First-principles data

## substitutional N at the O site in a-InGaZnO with In:Ga:Zn = 1:1:4, E_F = E_C, with ½N2 and ½O2 as reference states
HSE results
remark: a learned potential made the glass; not checked against measurements, and a related check on crystals missed
std. dev. of formation energy over sites, q = +1: 0.33 eV
std. dev. of formation energy over sites, q = -1: 0.33 eV